Calculated properties

1. pristine C54 TiSi2(001), surface Si atom (bonded to Si and 4 Ti, and to Ga of the adsorbate; level with the adsorbate-free surface's top heavy atom) beside reacted GaCl3 (split into Ga (on Si) and 3 × Cl (on Ti)), at a coverage of 0.64/nm²: PBEsol ΔSCF on r²SCAN+rVV10 geometries (remark: its lab check passed, but had no case like this; the thin slab distorts; the surface is metastable, as it has a lower form; other products may be lower) binding energy of the Si 2p3/2 photoemission line (zero at the Fermi level, calibrated using one measured line) 99.31 eV, Si 2p3/2 chemical shift referenced to the substrate's own Si 2p3/2 line 0.15 eV